[DFT-PBEsol] InGaZnO4 (amorphous, surface OH: 6.9 nm⁻²), band of the bend of OH bonded to Al and In (the lower in wavenumber of 2 such; one mode per cell) at the reacting site after the step O-AlCl2* + H2O → O-AlCl(OH)* + HCl (earlier: AlCl3 monomer binds at O-H and loses Cl as HCl), 1.2 nm² per periodic cell (remark: not checked against measurements; one small patch, and a learned potential made the glass; the product may have lower forms; rough, from few k-points): IR band intensity per simulation cell (sum over both field directions parallel to the surface) = 140 km/mol
[r2SCAN+rVV10] SiO2(101) (α-cristobalite, 4.9 single silanols/nm²), band of the O-H stretch of hydrogen-bonded OH bonded to Si (one mode per cell) at the reacting site before the step Al-O-H* + Hf(NMe2)4 → Al-O-Hf(NMe2)3* + HNMe2 (earlier: AlMe3 monomer binds at O-H and loses Me as CH4, then H2O replaces the grafted group's Me with OH, releasing CH4 (twice)), 1.6 nm² per periodic cell (remark: not checked against measurements): out-of-plane IR intensity per cell = 250 km/mol
[rev-vdW-DF2] bare Ru(0001) surface, band of the rock of CH3 bonded to N (2 modes per cell) at the reacting site after the step NMe2* → NMe* + CH3* (earlier: NMe2 is adsorbed alone), 1.0 nm² per periodic cell (remark: not checked against measurements; the product may have lower forms): out-of-plane IR intensity per cell = 0.0 km/mol
[DFT-PBEsol] β-phase Si3N4 (0001) surface with areal densities of 6.0 NH2/nm² and 6.0 NH/nm², band of the antisymmetric N-H stretch of weakly hydrogen-bonded NH2 bonded to Si (one mode per cell) at the reacting site before the step N-HfCl(NH2)2* + NH3 → N-Hf(NH2)3* + HCl (earlier: HfCl4 binds at N-H and loses Cl as HCl, then NH3 replaces the grafted group's Cl with NH2, releasing HCl (twice)), 1.5 nm² per periodic cell (remark: not checked against measurements): out-of-plane IR intensity per cell = 6.7 km/mol
[r2SCAN+rVV10] H/Ge(111) at 1 ML coverage (one H atop each surface Ge), band of the Mo-Cl stretch of Cl bonded to Mo (mixed with the skeletal bend at Mo bonded to Cl, Ge and two O; one mode per cell) at the reacting site after the step Ge-H* + MoO2Cl2 → Ge-MoO2Cl* + HCl, 1.2 nm² per periodic cell (remark: not checked against measurements; the product may have lower forms): out-of-plane IR intensity per cell = 16 km/mol
[DFT-PBEsol] adsorbate-free Si(111)-2×2 surface with adatoms, band of the Si-Si stretch of SiH2 bonded to two Si (mixed with the Si-Si stretch of SiH3 bonded to Si; one mode per cell) at the reacting site after the step Si2H6(g) → Si2H5* + H* (at an adatom and the nearest rest atom (bare Si and bare Si)), 1.5 nm² per periodic cell (remark: not checked against measurements; the product may have lower forms): out-of-plane IR intensity per cell = 1.3 km/mol
[r2SCAN+rVV10] OH-terminated α-Al2O3(0001) with 15.3 bridging OH nm⁻², band of the bend of OH bonded to two Al (the highest in wavenumber of 3 such; 5 modes per cell) at the reacting site before the step Ru(dmbd)(CO)3 → Ru(dmbd)(CO)2* + CO (dmbd = 2,3-dimethylbutadiene), 1.4 nm² per periodic cell (remark: not checked against measurements): out-of-plane IR intensity per cell = 37 km/mol